Calculated properties

At the r2SCAN+U, harmonic level, Fe5O8 [P4_32_12, tetragonal] (element: Fe) shows a square root of the one-axis MSD of iron atoms at 298 K calculated with r²SCAN+U of 0.07 Å.